Relaxed structures from a DFT study of Sn on As's site in Al2SbAs (P-4m2)

They can include metastable forms and reference structures, such as a clean host or a free molecule. Learned potentials proposed many of the starting structures, and made any amorphous part.

A periodic cell (Al24As11Sb12Sn, charge -1), relaxed in r2SCAN+rVV10:
48
Lattice="-4.1789 -8.3578 -5.9181 4.1789 -8.3578 5.9181 -8.3578 4.1789 5.9181" pbc="T T T"
As -6.322 -6.289 -2.994
Al -2.103 -12.548 -1.637
Al -6.254 -8.35 -1.595
Al -6.248 -4.212 -1.63
Al -2.078 -8.446 -1.541
Al -2.085 -4.092 -1.545
Sb -4.175 -12.538 0.002
Sb -0.036 -12.534 -0.042
Sb -8.353 -8.352 0
Sb -4.184 -8.379 0.043
Sb 0.02 -8.392 0.04
Sb -8.323 -4.194 -0.042
Sb -4.191 -4.143 0.032
Sb 0.014 -4.138 0.038
Al -0.092 -14.635 1.53
Al -8.256 -2.095 1.541
Al -4.204 -10.459 1.622
Al 0.012 -10.482 1.601
Al -8.35 -6.257 1.593
Al -4.172 -6.256 1.591
Al 0.004 -6.261 1.566
Al -4.156 -2.074 1.626
Al 0.037 -2.06 1.614
As -2.07 -6.252 2.94
As -6.289 -10.464 2.976
As -2.088 -10.461 2.951
As 2.08 -10.419 2.964
As -10.428 -6.297 2.968
As -6.26 -6.267 2.961
Sn -10.447 -2.091 2.957
As -6.221 -2.075 2.971
As -2.056 -2.081 2.964
Al -6.283 -12.547 4.336
Al -6.273 -8.363 4.321
Al -2.076 -8.347 4.28
Al 2.07 -8.347 4.281
Al -6.277 -4.171 4.317
Al -2.083 -4.173 4.315
Al -6.283 0.006 4.329
Sb -4.148 -8.354 5.875
Sb -0.003 -8.362 5.912
Sb 4.136 -8.375 5.881
Sb -4.177 -4.185 5.914
Al -4.206 -6.284 7.504
Al -0.053 -6.274 7.511
Al -4.181 -2.091 7.505
As -2.127 -6.27 8.877
As -6.275 -2.09 8.854

A periodic cell (Al24As11Sb12Sn, charge +1), relaxed in r2SCAN+rVV10 with forces of up to 0.11 eV/Å left:
48
Lattice="-4.1789 -8.3578 -5.9181 4.1789 -8.3578 5.9181 -8.3578 4.1789 5.9181" pbc="T T T"
As -6.369 -6.287 -2.969
Al -2.097 -12.558 -1.604
Al -6.297 -8.369 -1.609
Al -6.253 -4.206 -1.627
Al -2.077 -8.575 -1.499
Al -2.102 -4.03 -1.444
Sb -0.004 -12.54 -0.006
Sb -8.352 -8.37 0.014
Sb -4.2 -8.335 -0.016
Sb -8.322 -4.196 -0.035
Sb 0.033 -4.15 0.058
Sb -4.224 -4.148 0.057
Al -0.168 -14.702 1.581
Al -4.19 -10.459 1.603
Al -0.026 -10.468 1.628
Al -8.299 -6.269 1.578
Al -4.16 -6.26 1.613
Al 0.002 -6.249 1.618
Al -8.181 -2.165 1.599
Al -4.142 -2.065 1.631
Al 0.015 -2.062 1.617
As -10.402 -6.302 2.911
Sn -10.445 -1.952 2.915
As -6.27 -10.44 2.972
As -2.106 -10.45 2.958
As 2.054 -10.401 2.964
As -6.241 -6.276 2.976
As -2.079 -6.286 2.969
As -6.174 -2.064 3.014
As -2.057 -2.097 2.969
Al -6.271 -12.522 4.332
Al -6.257 -8.365 4.332
Al -2.096 -8.368 4.329
Al 2.055 -8.326 4.316
Al -6.217 -4.178 4.313
Al -2.086 -4.186 4.312
Al -6.271 0.026 4.35
Sb -4.18 -8.361 5.948
Sb -0.014 -8.363 5.922
Sb 4.142 -8.387 5.872
Sb -8.312 -4.162 5.902
Sb -4.157 -4.202 5.941
Sb -0.002 -4.177 5.91
Al -0.078 -6.271 7.508
Al -4.172 -2.095 7.519
Al -4.203 -6.278 7.556
As -2.124 -6.258 8.906
As -6.264 -2.094 8.862

A periodic cell (Al24As11Sb12Sn, charge +1, atomic moments summing to 1 μB), relaxed in r2SCAN+rVV10:
48
Lattice="-4.1789 -8.3578 -5.9181 4.1789 -8.3578 5.9181 -8.3578 4.1789 5.9181" pbc="T T T"
As -6.401 -6.28 -2.954
Al -2.105 -12.576 -1.612
Al -6.288 -8.375 -1.614
Al -6.293 -4.181 -1.634
Al -2.093 -8.558 -1.532
Al -2.096 -3.967 -1.535
Sb -0.017 -12.537 -0.017
Sb -8.347 -8.358 0.014
Sb -4.204 -8.367 -0.005
Sb -8.339 -4.177 0.015
Sb -4.214 -4.179 -0.014
Al -0.208 -14.637 1.59
Al -4.209 -10.46 1.602
Al -0.034 -10.46 1.601
Al -8.311 -6.272 1.601
Al -4.165 -6.272 1.59
Al -0.009 -6.267 1.591
Al -8.136 -2.081 1.598
Al -4.113 -2.08 1.584
Al 0.02 -2.077 1.608
As -2.117 -10.443 2.944
As -10.42 -6.341 2.92
As -2.083 -6.266 2.942
Sn -10.446 -2.087 2.922
As -2.051 -2.102 2.948
As -6.28 -10.446 2.975
As -6.237 -6.283 2.969
As -6.134 -2.082 2.998
Al -6.263 -12.519 4.337
Al -6.258 -8.373 4.331
Al -2.092 -8.355 4.294
Al 2.07 -8.329 4.305
Al -6.235 -4.192 4.309
Al -2.084 -4.183 4.302
Al -6.248 0.016 4.325
Sb -4.158 -8.351 5.918
Sb -0.012 -8.356 5.9
Sb 4.157 -8.367 5.894
Sb -8.327 -4.184 5.905
Sb -4.161 -4.18 5.918
Sb -0.004 -4.18 5.91
Sb -8.342 0.009 5.912
Al -4.174 -6.262 7.512
Al -0.091 -6.271 7.5
Al -4.172 -2.093 7.514
As -6.285 -6.199 8.821
As -6.271 -2.095 8.842
As -2.126 -6.252 8.907

A periodic cell (Al24As11Sb12Sn, charge +3), relaxed in r2SCAN+rVV10:
48
Lattice="-4.1789 -8.3578 -5.9181 4.1789 -8.3578 5.9181 -8.3578 4.1789 5.9181" pbc="T T T"
As -6.483 -6.254 -2.941
Al -6.311 -8.386 -1.665
Al -6.351 -4.136 -1.654
Al -2.119 -12.581 -1.612
Al -2.063 -8.654 -1.544
Al -2.086 -3.805 -1.51
Sb -4.201 -8.343 -0.098
Sb -4.235 -4.22 -0.091
Sb -0.02 -12.525 -0.015
Sb -8.31 -8.356 0.025
Sb -8.352 -4.141 0.084
Al -4.08 -2.084 1.529
Al -0.298 -14.613 1.635
Al -4.225 -10.446 1.569
Al -0.082 -10.431 1.592
Al -8.256 -6.279 1.61
Al -4.164 -6.288 1.573
Al -0.026 -6.267 1.599
Al 0.023 -2.065 1.587
Al -8.04 -2.067 1.685
As -2.155 -10.41 2.921
As -10.399 -6.37 2.855
As -2.102 -6.278 2.927
As -2.044 -2.112 2.9
Sn -10.478 -2.023 2.904
As -6.263 -10.413 2.985
As -6.203 -6.288 2.98
As -6.04 -2.079 3.033
Al -2.129 -8.354 4.3
Al 2.057 -8.286 4.309
Al -6.17 -4.201 4.307
Al -2.094 -4.181 4.258
Al -6.199 0.033 4.334
Al -6.249 -12.478 4.352
Al -6.245 -8.361 4.354
Sb -8.296 -4.153 5.848
Sb -0.036 -8.34 5.87
Sb 4.157 -8.333 5.891
Sb -4.12 -4.169 5.932
Sb -0.03 -4.171 5.878
Sb -8.327 0.001 5.876
Sb -4.178 -8.343 5.983
Al -0.144 -6.256 7.486
Al -4.146 -6.227 7.544
Al -4.153 -2.084 7.533
As -6.306 -6.135 8.76
As -6.273 -2.079 8.81
As -2.126 -6.223 8.952

A periodic cell (Al24As11Sb12Sn, atomic moments summing to 0.5 μB), relaxed in r2SCAN+rVV10 with forces of up to 0.13 eV/Å left:
48
Lattice="-4.1789 -8.3578 -5.9181 4.1789 -8.3578 5.9181 -8.3578 4.1789 5.9181" pbc="T T T"
As -6.354 -6.294 -2.988
Al -2.095 -12.56 -1.624
Al -6.275 -8.367 -1.612
Al -6.251 -4.211 -1.641
Al -2.081 -8.506 -1.544
Al -2.099 -4.065 -1.494
Sb -0.016 -12.553 -0.018
Sb -4.189 -8.36 0.003
Sb -8.319 -4.208 -0.048
Sb 0.025 -4.155 0.042
Sb -4.215 -4.147 0.041
Al -0.142 -14.691 1.55
Al -4.2 -10.46 1.603
Al -0.014 -10.479 1.607
Al -8.32 -6.273 1.578
Al -4.164 -6.263 1.595
Al 0.002 -6.265 1.587
Al -8.209 -2.144 1.562
Al -4.146 -2.072 1.623
Al 0.03 -2.072 1.609
As -2.102 -10.455 2.949
As -10.41 -6.309 2.93
As -2.074 -6.274 2.949
Sn -10.445 -2.026 2.925
As -6.281 -10.457 2.966
As 2.062 -10.421 2.955
As -6.248 -6.283 2.962
As -6.193 -2.076 2.987
As -2.053 -2.095 2.958
Al -6.277 -12.538 4.327
Al -6.264 -8.374 4.324
Al -2.089 -8.359 4.303
Al 2.058 -8.347 4.285
Al -6.245 -4.184 4.305
Al -2.085 -4.183 4.306
Al -6.277 0.011 4.332
Sb -4.164 -8.37 5.911
Sb -0.007 -8.365 5.912
Sb 4.135 -8.398 5.865
Sb -8.328 -4.196 5.917
Sb -4.168 -4.202 5.921
Sb 0.002 -4.182 5.91
Sb -4.172 -0.013 5.918
Al -4.207 -6.289 7.523
Al -0.073 -6.275 7.503
Al -4.178 -2.103 7.505
As -2.131 -6.268 8.888
As -6.269 -2.098 8.852

A periodic cell (Al24As11Sb12Sn, charge +2, atomic moments summing to 0.5 μB), relaxed in r2SCAN+rVV10:
48
Lattice="-4.1789 -8.3578 -5.9181 4.1789 -8.3578 5.9181 -8.3578 4.1789 5.9181" pbc="T T T"
As -6.435 -6.265 -2.969
Al -6.3 -8.374 -1.654
Al -6.3 -4.166 -1.658
Al -2.106 -12.556 -1.628
Al -2.067 -8.611 -1.527
Al -2.096 -3.92 -1.495
Sb -4.2 -8.338 -0.069
Sb -0.017 -12.52 -0.023
Sb -8.32 -8.357 0.014
Sb -8.329 -4.155 0.013
Sb -4.234 -4.176 -0.025
Al -0.246 -14.645 1.591
Al -4.215 -10.45 1.576
Al -0.056 -10.441 1.606
Al -8.265 -6.263 1.584
Al -4.16 -6.271 1.58
Al -0.012 -6.252 1.597
Al -8.11 -2.106 1.643
Al -4.115 -2.067 1.569
Al 0.015 -2.053 1.591
As -2.137 -10.423 2.927
As -10.397 -6.323 2.861
As -2.09 -6.279 2.934
As -2.054 -2.101 2.922
Sn -10.471 -1.994 2.894
As -6.266 -10.417 2.976
As -6.215 -6.274 2.971
As -6.106 -2.062 3.021
Al -6.259 -12.486 4.339
Al -6.248 -8.353 4.339
Al -2.119 -8.355 4.302
Al 2.045 -8.295 4.301
Al -6.186 -4.184 4.303
Al -2.091 -4.18 4.269
Al -6.225 0.04 4.336
Sb 4.142 -8.352 5.868
Sb -0.032 -8.344 5.888
Sb -8.299 -4.156 5.867
Sb -4.132 -4.18 5.931
Sb -0.014 -4.168 5.876
Sb -8.324 0.022 5.913
Sb -4.177 -8.344 5.962
Al -0.121 -6.253 7.486
Al -4.175 -6.245 7.549
Al -4.157 -2.083 7.521
As -6.306 -6.174 8.816
As -6.267 -2.078 8.823
As -2.126 -6.228 8.928

A periodic cell (Al24As11Sb12Sn, charge +2, atomic moments summing to 1.5 μB), relaxed in r2SCAN+rVV10:
48
Lattice="-4.1789 -8.3578 -5.9181 4.1789 -8.3578 5.9181 -8.3578 4.1789 5.9181" pbc="T T T"
Sn -2.106 -6.26 -2.96
As -6.385 -6.272 -2.934
Al -2.107 -12.575 -1.605
Al -6.287 -8.378 -1.613
Al -6.292 -4.168 -1.629
Al -2.085 -8.572 -1.532
Al -2.101 -3.951 -1.525
Sb -4.178 -12.533 0.004
Sb -8.337 -8.365 0.029
Sb -4.201 -8.363 -0.004
Sb -8.35 -4.191 0.042
Sb -4.226 -4.183 0.004
Sb -0.015 -0.027 -0.004
Al -0.238 -14.628 1.544
Al -4.212 -10.455 1.61
Al -0.043 -10.447 1.623
Al -8.295 -6.288 1.619
Al -4.156 -6.279 1.603
Al -0.004 -6.268 1.609
Al -8.109 -2.088 1.577
Al -4.131 -2.086 1.604
Al 0.012 -2.087 1.632
As -10.412 -6.349 2.924
As -6.274 -10.449 2.99
As -2.127 -10.436 2.96
As -6.223 -6.288 2.981
As -2.079 -6.271 2.955
As -6.151 -2.093 3.041
As -2.061 -2.107 2.967
Al -6.262 -12.523 4.339
Al -6.247 -8.372 4.331
Al -2.09 -8.354 4.303
Al 2.06 -8.313 4.316
Al -6.224 -4.212 4.33
Al -2.085 -4.191 4.309
Al -6.245 0.017 4.346
Sb -0.014 -8.357 5.928
Sb -8.358 -8.337 5.913
Sb -8.322 -4.181 5.913
Sb -4.145 -4.184 5.942
Sb -8.347 0.009 5.923
Sb -4.161 -8.343 5.955
Al -4.173 -6.255 7.545
Al -0.089 -6.264 7.51
Al -4.165 -2.096 7.533
As -6.292 -6.183 8.839
As -2.115 -6.257 8.925
As -6.266 -2.088 8.854

A periodic cell (Al48As23Sb24Sn, charge -1), relaxed in r2SCAN+rVV10:
96
Lattice="0 8.3578 11.8363 8.3578 -12.5367 0 8.3578 12.5367 0" pbc="T T T"
Sb 8.354 -4.177 0.002
Sb 12.536 -4.179 0.001
Sb 8.358 0.002 0.003
Sb 12.532 -0.001 0.003
Al 8.266 -10.447 1.538
Al 4.27 2.091 1.543
Al 8.365 -6.274 1.589
Al 4.174 -2.089 1.597
Al 8.356 -2.085 1.595
Al 12.542 -2.088 1.596
Al 8.378 2.089 1.6
Al 12.517 2.088 1.598
Al 4.173 6.264 1.591
Al 8.354 6.26 1.584
Al 12.542 6.26 1.582
Al 8.369 10.446 1.598
As 10.447 6.23 2.944
As 6.269 -6.274 2.955
As 10.446 -6.193 2.96
As 6.266 -2.089 2.965
As 10.447 -2.057 2.959
Sn 2.087 2.09 2.96
As 6.315 2.089 2.954
As 10.447 2.084 2.955
As 14.577 2.088 2.953
As 6.267 6.265 2.957
As 6.272 10.448 2.963
As 10.449 10.371 2.969
Al 6.266 -4.185 4.322
Al 10.445 -4.135 4.32
Al 6.256 0.007 4.326
Al 10.447 0.013 4.332
Al 14.637 0.006 4.324
Al 6.256 4.172 4.321
Al 10.446 4.158 4.314
Al 14.635 4.17 4.32
Al 10.446 8.303 4.312
Al 6.268 8.354 4.323
Al 2.087 4.287 4.354
Al 10.447 12.431 4.362
Sb 8.349 -8.318 5.941
Sb 8.353 -4.178 5.921
Sb 8.35 -0.004 5.922
Sb 12.542 0 5.923
Sb 4.18 4.222 5.939
Sb 8.357 4.176 5.908
Sb 12.532 4.179 5.908
Sb 4.176 8.36 5.921
Sb 8.359 8.352 5.918
Sb 12.53 8.351 5.916
Sb 8.348 12.502 5.949
Sb 4.184 -0.034 5.951
Al 8.339 -6.259 7.538
Al 8.358 -2.093 7.517
Al 4.164 2.1 7.481
Al 8.358 2.092 7.507
Al 12.541 2.095 7.508
Al 4.202 6.279 7.538
Al 8.366 6.259 7.502
Al 12.53 6.26 7.503
Al 4.181 10.445 7.515
Al 8.337 10.432 7.533
Al 12.559 10.431 7.534
Al 8.374 14.635 7.483
As 6.249 2.105 8.846
As 6.287 14.641 8.85
As 6.279 -2.104 8.897
As 10.448 -2.09 8.879
As 10.448 2.087 8.875
As 2.091 6.275 8.883
As 6.297 6.261 8.881
As 10.445 6.26 8.876
As 14.596 6.263 8.879
As 6.257 10.432 8.897
As 10.445 10.438 8.877
As 10.447 14.629 8.873
Al 6.257 0.022 10.206
Al 2.088 4.18 10.24
Al 6.27 4.173 10.235
Al 10.446 4.172 10.242
Al 14.623 4.175 10.235
Al 6.275 8.334 10.236
Al 10.445 8.35 10.241
Al 14.615 8.333 10.236
Al 10.444 12.537 10.235
Al 6.271 12.557 10.209
Al 10.445 -0.004 10.25
Al 2.086 8.361 10.254
Sb 8.321 0.018 11.801
Sb 4.179 4.18 11.834
Sb 4.199 8.34 11.814
Sb 16.686 8.334 11.814
Sb 8.349 12.531 11.827
Sb 12.536 12.53 11.826
Sb 4.205 12.553 11.806
Sb 8.351 16.715 11.835

A periodic cell (Al48As23Sb24Sn, charge +1, atomic moments summing to 1 μB), relaxed in r2SCAN+rVV10:
96
Lattice="0 8.3578 11.8363 8.3578 -12.5367 0 8.3578 12.5367 0" pbc="T T T"
Sb 4.193 -0.009 0.001
Sb 16.702 -0.006 0
Al 8.174 -10.446 1.596
Al 8.345 -6.258 1.588
Al 4.198 -2.1 1.596
Al 8.364 -2.086 1.585
Al 12.542 -2.093 1.586
Al 4.37 2.098 1.587
Al 8.411 2.094 1.584
Al 12.491 2.091 1.587
Al 4.198 6.276 1.587
Al 8.362 6.266 1.585
Al 12.538 6.266 1.586
Al 8.349 10.434 1.592
As 10.45 -6.163 2.92
As 10.45 -2.058 2.941
As 10.447 6.236 2.943
As 10.449 10.344 2.931
As 6.262 -6.267 2.954
As 6.281 -2.093 2.957
Sn 2.104 2.081 2.951
As 6.38 2.09 2.98
As 10.448 2.088 2.965
As 14.521 2.087 2.986
As 6.278 6.271 2.953
As 6.265 10.444 2.954
Al 6.271 -4.181 4.318
Al 10.45 -4.115 4.323
Al 6.29 -0.012 4.32
Al 10.451 0.007 4.323
Al 14.61 -0.016 4.323
Al 6.286 4.19 4.32
Al 10.448 4.168 4.319
Al 14.608 4.19 4.321
Al 2.084 4.38 4.348
Al 10.446 8.291 4.326
Al 6.268 8.356 4.318
Al 10.438 12.335 4.363
Sb 8.347 -8.336 5.909
Sb 8.358 -4.179 5.913
Sb 4.192 -0.01 5.91
Sb 8.367 -0.005 5.923
Sb 12.53 -0.009 5.926
Sb 4.185 4.193 5.908
Sb 8.366 4.179 5.919
Sb 12.526 4.178 5.922
Sb 4.18 8.36 5.915
Sb 8.353 8.356 5.915
Sb 12.539 8.355 5.912
Sb 8.34 12.522 5.921
Al 8.357 -6.253 7.528
Al 8.364 -2.094 7.518
Al 4.17 2.09 7.498
Al 8.364 2.084 7.515
Al 12.539 2.085 7.517
Al 4.188 6.283 7.528
Al 8.365 6.263 7.514
Al 12.535 6.266 7.514
Al 4.183 10.442 7.525
Al 8.347 10.433 7.529
Al 12.547 10.432 7.522
Al 8.379 14.634 7.494
As 6.286 14.631 8.847
As 6.277 -2.094 8.88
As 10.448 -2.097 8.88
As 6.261 2.094 8.857
As 10.45 2.077 8.884
As 2.092 6.275 8.882
As 6.277 6.267 8.872
As 10.448 6.268 8.874
As 14.622 6.267 8.87
As 6.264 10.438 8.887
As 10.448 10.45 8.869
As 10.451 14.634 8.868
Al 6.256 0.006 10.221
Al 2.093 4.182 10.239
Al 6.266 4.175 10.227
Al 10.448 4.172 10.236
Al 14.629 4.172 10.221
Al 6.274 8.348 10.239
Al 14.616 8.349 10.233
Al 10.449 8.354 10.232
Al 10.448 12.543 10.227
Al 6.28 12.551 10.214
Al 10.45 -0.019 10.255
Al 2.093 8.371 10.259
Sb 8.34 0.005 11.831
Sb 4.183 4.176 11.826
Sb 8.353 4.186 11.82
Sb 12.544 4.182 11.817
Sb 8.361 8.363 11.826
Sb 12.533 8.36 11.831
Sb 4.202 12.547 11.822
Sb 8.358 12.539 11.82
Sb 12.532 12.539 11.824
Sb 8.352 16.711 11.82

A periodic cell (Al48As23Sb24Sn, atomic moments summing to 0.5 μB), relaxed in r2SCAN+rVV10:
96
Lattice="0 8.3578 11.8363 8.3578 -12.5367 0 8.3578 12.5367 0" pbc="T T T"
Sb 8.344 -8.352 0.013
Sb 12.531 0.004 0
Sb 16.699 -0.009 0.008
Al 8.179 -10.456 1.595
Al 8.354 -6.252 1.596
Al 4.192 -2.113 1.585
Al 8.36 -2.087 1.586
Al 12.537 -2.088 1.587
Al 4.364 2.078 1.573
Al 8.406 2.091 1.587
Al 12.496 2.09 1.593
Al 4.187 6.277 1.589
Al 8.358 6.257 1.587
Al 12.542 6.256 1.589
Al 8.343 10.422 1.584
As 10.45 -6.141 2.942
As 10.447 6.231 2.949
As 10.444 10.328 2.928
As 6.266 -6.263 2.964
As 6.273 -2.096 2.957
As 10.446 -2.05 2.952
Sn 2.112 2.109 2.968
As 6.372 2.088 2.982
As 10.448 2.091 2.971
As 14.525 2.088 2.995
As 6.271 6.271 2.959
As 6.261 10.442 2.96
Al 6.267 -4.178 4.33
Al 10.447 -4.104 4.334
Al 6.274 -0.012 4.322
Al 10.443 0.012 4.328
Al 14.612 -0.016 4.335
Al 6.276 4.186 4.326
Al 10.445 4.167 4.325
Al 14.615 4.192 4.334
Al 2.081 4.375 4.337
Al 10.441 8.288 4.325
Al 6.266 8.355 4.329
Al 10.429 12.346 4.315
Sb 8.351 -8.324 5.928
Sb 8.355 -4.166 5.929
Sb 4.171 -0.013 5.904
Sb 8.354 -0.002 5.928
Sb 12.524 -0.004 5.934
Sb 4.183 4.204 5.923
Sb 8.361 4.177 5.927
Sb 12.528 4.181 5.929
Sb 4.178 8.372 5.929
Sb 8.354 8.355 5.926
Sb 12.531 8.359 5.921
Sb 8.352 12.514 5.921
Al 8.352 -6.25 7.53
Al 8.36 -2.085 7.525
Al 4.16 2.089 7.484
Al 8.362 2.086 7.516
Al 12.535 2.089 7.517
Al 4.188 6.283 7.526
Al 8.364 6.266 7.515
Al 12.533 6.272 7.514
Al 4.183 10.449 7.532
Al 8.347 10.44 7.527
Al 12.544 10.448 7.516
Al 8.381 14.63 7.481
As 6.284 14.632 8.846
As 6.272 -2.087 8.888
As 10.445 -2.093 8.892
As 6.255 2.088 8.853
As 10.446 2.078 8.892
As 2.089 6.28 8.89
As 6.279 6.262 8.875
As 10.448 6.269 8.879
As 14.616 6.276 8.877
As 6.265 10.441 8.895
As 10.448 10.45 8.872
As 10.447 14.63 8.87
Al 6.262 0.011 10.232
Al 2.088 4.181 10.236
Al 6.264 4.168 10.225
Al 10.446 4.174 10.238
Al 14.623 4.173 10.22
Al 6.278 8.34 10.236
Al 10.446 8.357 10.234
Al 14.614 8.353 10.238
Al 10.446 12.542 10.228
Al 6.277 12.554 10.221
Al 10.447 -0.016 10.263
Al 2.091 8.367 10.264
Sb 4.181 4.161 11.827
Sb 8.349 4.183 11.824
Sb 12.541 4.181 11.826
Sb 4.2 8.338 11.834
Sb 8.362 8.361 11.834
Sb 4.2 12.542 11.833
Sb 8.358 12.534 11.826
Sb 12.532 12.531 11.828
Sb 8.346 16.699 11.822

A periodic cell (Al48As23Sb24Sn, charge +2, atomic moments summing to 0.5 μB), relaxed in r2SCAN+rVV10:
96
Lattice="0 8.3578 11.8363 8.3578 -12.5367 0 8.3578 12.5367 0" pbc="T T T"
Sb 8.35 -8.358 0.009
Sb 4.19 4.186 0
Al 8.158 -10.474 1.607
Al 8.346 -6.26 1.602
Al 4.213 -2.105 1.58
Al 8.37 -2.087 1.58
Al 12.539 -2.096 1.581
Al 4.379 2.074 1.602
Al 8.416 2.098 1.582
Al 12.482 2.097 1.587
Al 4.195 6.275 1.602
Al 8.359 6.271 1.582
Al 12.539 6.271 1.584
Al 8.335 10.431 1.574
As 10.451 -6.155 2.93
As 6.286 -2.093 2.946
As 10.452 -2.055 2.933
Sn 2.099 2.122 2.949
As 10.445 6.248 2.932
As 6.261 10.447 2.942
As 10.447 10.353 2.897
As 6.261 -6.261 2.953
As 6.387 2.096 2.98
As 10.444 2.094 2.963
As 14.508 2.095 2.987
As 6.278 6.277 2.951
Al 6.274 -4.176 4.314
Al 10.452 -4.103 4.33
Al 6.309 -0.016 4.307
Al 10.455 0.011 4.316
Al 14.6 -0.017 4.309
Al 6.287 4.197 4.319
Al 10.448 4.178 4.314
Al 14.605 4.2 4.32
Al 10.443 8.299 4.318
Al 6.263 8.362 4.313
Al 10.442 12.311 4.346
Al 2.087 4.394 4.377
Sb 8.337 -8.325 5.914
Sb 8.357 -4.17 5.91
Sb 4.193 0.019 5.872
Sb 8.375 0.002 5.917
Sb 12.531 -0.005 5.92
Sb 4.199 4.206 5.92
Sb 8.368 4.187 5.913
Sb 12.522 4.182 5.917
Sb 4.182 8.373 5.916
Sb 8.351 8.371 5.904
Sb 12.535 8.371 5.899
Sb 8.344 12.549 5.883
Al 8.355 -6.242 7.534
Al 8.365 -2.086 7.518
Al 4.171 2.093 7.506
Al 8.366 2.088 7.516
Al 12.539 2.086 7.516
Al 4.191 6.298 7.537
Al 8.365 6.27 7.513
Al 12.531 6.272 7.508
Al 8.352 10.444 7.521
Al 12.536 10.443 7.513
Al 4.184 10.454 7.53
Al 8.375 14.64 7.497
As 6.281 14.626 8.846
As 6.269 -2.08 8.866
As 10.447 -2.094 8.879
As 6.268 2.092 8.859
As 10.45 2.078 8.878
As 2.091 6.283 8.88
As 6.282 6.274 8.87
As 10.448 6.276 8.865
As 14.615 6.271 8.862
As 6.271 10.45 8.878
As 10.445 10.463 8.86
As 10.448 14.638 8.862
Al 6.254 0.002 10.231
Al 2.093 4.188 10.232
Al 6.273 4.176 10.222
Al 10.449 4.173 10.23
Al 14.624 4.172 10.211
Al 6.283 8.356 10.23
Al 10.448 8.358 10.226
Al 14.601 8.353 10.217
Al 6.274 12.548 10.222
Al 10.443 12.551 10.223
Al 10.449 -0.02 10.255
Al 2.093 8.377 10.258
Sb 4.186 4.172 11.811
Sb 8.358 4.182 11.814
Sb 12.543 4.177 11.811
Sb 4.199 8.349 11.825
Sb 8.363 8.368 11.82
Sb 12.531 8.366 11.825
Sb 16.69 8.355 11.817
Sb 8.355 12.542 11.816
Sb 12.525 12.543 11.821
Sb 8.348 16.708 11.803

A periodic cell (Al24As11Sb12Sn, charge +2, net moment 1 μB), relaxed in HSE06 with forces of up to 0.11 eV/Å left:
48
Lattice="-4.1789 -8.3578 -5.9181 4.1789 -8.3578 5.9181 -8.3578 4.1789 5.9181" pbc="T T T"
As -6.44 -6.259 -2.951
Al -2.103 -12.578 -1.606
Al -6.308 -8.376 -1.645
Al -6.3 -4.159 -1.635
Al -2.069 -8.715 -1.467
Al -2.088 -3.859 -1.459
Sb -4.207 -8.317 -0.066
Sb -8.333 -8.356 0.008
Sb -8.343 -4.166 0.014
Sb -4.226 -4.171 -0.019
Al -0.287 -14.653 1.573
Al -4.198 -10.444 1.563
Al -0.059 -10.441 1.602
Al -8.275 -6.269 1.57
Al -4.149 -6.259 1.577
Al -0.018 -6.249 1.597
Al -8.069 -2.111 1.601
Al -4.108 -2.065 1.562
Al 0.002 -2.062 1.575
Sn -10.477 -1.947 2.835
As -2.132 -10.42 2.941
As -10.408 -6.349 2.861
As -2.053 -2.102 2.93
As -6.263 -10.416 2.956
As -6.217 -6.281 2.958
As -2.091 -6.276 2.951
As -6.104 -2.068 3.014
Al -6.262 -12.483 4.332
Al -6.248 -8.361 4.33
Al -2.107 -8.355 4.325
Al 2.053 -8.292 4.313
Al -6.188 -4.193 4.298
Al -2.086 -4.177 4.293
Al -6.228 0.045 4.327
Sb 4.149 -8.356 5.877
Sb -8.36 -8.339 5.909
Sb -0.02 -8.338 5.903
Sb -4.145 -4.176 5.925
Sb -0.007 -4.165 5.89
Sb -8.298 -4.145 5.863
Sb -8.317 0.012 5.912
Sb -4.189 -8.347 5.963
Al -4.173 -6.24 7.523
Al -0.113 -6.247 7.481
Al -4.165 -2.082 7.5
As -6.302 -6.162 8.811
As -6.27 -2.083 8.828
As -2.128 -6.225 8.913

A periodic cell (Al24As11Sb12Sn, charge +1, net moment 2 μB), relaxed in HSE06:
48
Lattice="-4.1789 -8.3578 -5.9181 4.1789 -8.3578 5.9181 -8.3578 4.1789 5.9181" pbc="T T T"
As -6.403 -6.274 -2.946
Al -2.11 -12.574 -1.604
Al -6.292 -8.374 -1.611
Al -6.297 -4.176 -1.62
Al -2.098 -8.587 -1.503
Al -2.088 -3.947 -1.506
Sb -0.014 -12.53 -0.022
Sb -8.344 -8.363 0.016
Sb -4.215 -8.365 -0.001
Sb -8.35 -4.177 0.022
Sb -4.214 -4.187 -0.012
Al -0.228 -14.634 1.573
Al -4.205 -10.464 1.592
Al -0.04 -10.459 1.594
Al -8.308 -6.277 1.591
Al -4.164 -6.274 1.588
Al -0.01 -6.271 1.588
Al -8.12 -2.073 1.579
Al -4.115 -2.08 1.576
Al 0.011 -2.078 1.598
As -2.118 -10.444 2.947
As -10.423 -6.34 2.912
As -2.084 -6.271 2.944
Sn -10.453 -2.092 2.899
As -2.057 -2.102 2.95
As -6.275 -10.447 2.97
As -6.238 -6.283 2.97
As -6.133 -2.086 2.999
Al -6.266 -12.516 4.34
Al -6.254 -8.374 4.332
Al -2.089 -8.356 4.302
Al 2.066 -8.324 4.311
Al -6.22 -4.195 4.316
Al -2.085 -4.185 4.305
Al -6.234 0.018 4.324
Sb -0.012 -8.357 5.904
Sb 4.155 -8.369 5.895
Sb -4.159 -8.341 5.919
Sb -8.321 -4.182 5.898
Sb -4.151 -4.176 5.922
Sb -0.013 -4.184 5.909
Sb -8.326 0.002 5.912
Al -4.173 -6.253 7.508
Al -0.085 -6.27 7.493
Al -4.173 -2.093 7.51
As -6.289 -6.199 8.822
As -6.273 -2.091 8.845
As -2.122 -6.25 8.902
